- AgSnF$_{5}$·H$_{2}$O (space group Pc): HSE06 computed band gap 4.0 eV
- CaCoN (102) surface (space group P4$_{2}$/mmc): r2SCAN surface energy 1.5 J/m2
- MnRhO$_{2}$(SeO$_{3}$) (space group P2$_{1}$2$_{1}$2$_{1}$): r2SCAN+U+rVV10 density 5.84 g/cm³, energy above competing phases 29 meV/atom
- FeMoCl$_{6}$ (space group P$\bar{6}$2m): r2SCAN+U+rVV10 bulk modulus 15 GPa
- Ca$_{2}$Mg$_{4}$NiS$_{7}$ (space group R$\bar{3}$m): r2SCAN formation energy -1.7 eV/atom
- AlPO$_{4}$ (space group P4$_{2}$/mnm): r2SCAN formation energy -2.8 eV/atom; vs expt.: AlPO4 (phase not stated): formation enthalpy = -1733 kJ/mol (298 K)
- MgAl$_{4}$V$_{3}$O$_{4}$(BO$_{3}$)$_{4}$ (space group Pm): r2SCAN+U net magnetic moment 0.0 μB/atom
- NaLiS (space group P4/nmm): HSE06 formation energy -1.3 eV/atom
- ZrTaN$_{3}$ (space group Ibca): r2SCAN shear modulus 118.8 GPa, Young's modulus 309 GPa
- MgGa2SiAs4 (space group I-42m): r2SCAN+rVV10 volume 23 Å³/atom
- CrSe (space group P4$_{2}$/mmc): r2SCAN density 4.56 g/cm³, cohesive energy 3.58 eV/atom; vs expt.: CrSe (P63/mmc): density = 6.1 g/cm³
- Sr$_{2}$Al$_{2}$O$_{5}$ (space group P$\bar{1}$): r2SCAN density 3.89 g/cm³, energy above competing phases 5 meV/atom, cohesive energy 6.03 eV/atom
- Cu$_{3}$Pt$_{2}$GaIr$_{6}$S$_{16}$ (114) surface (space group I$\bar{4}$2m): r2SCAN (remark: perhaps lowered by a distortion) surface energy 1.0 J/m2
- Sr$_{3}$Ni$_{8}$B$_{8}$ (space group C2/m): r2SCAN bulk modulus 88 GPa
- Cu$_{3}$RuO$_{4}$ (space group P$\bar{1}$): r2SCANh computed band gap 1.1 eV
- hexagonal NiSe (space group P63/mmc): r2SCAN linear response (remark: above the gap, and may be far too high) magnon bandwidth by linear response 339 meV
- Mn3B2N (space group Cmmm): r2SCAN formation energy -0.5 eV/atom
- SbO$_{2}$ (10$\bar{1}$) surface (space group C2): r2SCAN surface energy 0.3 J/m2
- CuFe$_{5}$O$_{8}$ (space group F$\bar{4}$3m): r2SCAN+U+rVV10 density 5.23 g/cm³
- R-Nb$_{2}$O$_{5}$: r2SCAN+rVV10 density 4.53 g/cm³, cohesive energy 6.87 eV/atom; vs expt.: Nb2O5 (phase not stated): density = 4.6 g/cm³ (given as specific gravity), cohesive energy = 6.79 eV per atom
- Zr$_{3}$C (space group P6$_{3}$/mmc): r2SCAN volume 19 Å³/atom
- Fe$_{3}$AlF$_{12}$ (space group C2): r2SCAN+U largest atomic moment 4.11 μB, magnetisation 0.00 T, lead of parallel spins over the best other order -63 meV per magnetic atom
- Cu2GeSb2S6 (space group P-42c), (112) surface: r2SCAN+rVV10 (remark: may be polar) surface energy 0.5 J/m2
- Al$_{2}$Si$_{2}$O$_{7}$ (space group C2/m): r2SCAN computed least direct gap 6.22 eV